PBEsol predicts that the Σ5 (310)[001] symmetric tilt GB in CsCl-type NiAl with Ti on Ni sites (segregant areal density 1.29 nm^-2) (remark: not checked against measurements) has a most-stable-site segregation energy, bulk NiAl same-site reference, negative when bound of -1.54 eV.